crystal  space group  case  functional  remark  result
MgHg<sub>3</sub>Se<sub>3</sub>Te  Pmm2  -  PBEsol  doubtful: two programs disagree under PBEsol  optical extinction coefficient at a wavelength of 589 nm 2.134
Ti<sub>4</sub>Mo<sub>3</sub>  Cm  at p = 5 GPa  r2SCAN  -  volume 16 Å³ per atom
Ba2PdHg3Ga4  P-4m2  -  r²SCAN+SOC  -  DOS near E<sub>F</sub> (about ±0.2 eV) 0.419 states/eV per atom
Ag3Sn  P63/mmc  -0.8% biaxial strain in the (10-10) plane  PBEsol  doubtful  DOS near E<sub>F</sub> (about ±0.2 eV) 0.267 states/eV per atom
Y<sub>3</sub>MnAl<sub>3</sub>Si<sub>2</sub>  P-62m  -  LDA  -  DOS near E<sub>F</sub> (about ±0.2 eV) 0.616 states/eV per atom; DOS spin polarization near E<sub>F</sub> -56.16 %; largest atomic spin magnetic moment 2.066 μB
CuAg<sub>3</sub>Hg<sub>2</sub>Si<sub>2</sub>S<sub>8</sub>  P1  -  GW (G0W0@r²SCAN)  -  theoretical bandgap energy 1.3 eV
MnPd<sub>2</sub>Al<sub>4</sub>  R-3m  -  r2SCAN  -  magnetic moment 0.5 μ_B/atom
Ti<sub>2</sub>NbMoSe<sub>8</sub>  Cm  +0.5% isotropic strain within the (100) plane  rVV10  -  DOS near E<sub>F</sub> (about ±0.4 eV) 0.609 states/eV per atom; DOS spin polarization near E<sub>F</sub> 10.17 %; largest atomic spin magnetic moment 0.429 μB; strain energy E<sub>s</sub> 0.484 meV atom⁻¹; average in-plane normal stress (+ tensile, − compressive) 0.740 GPa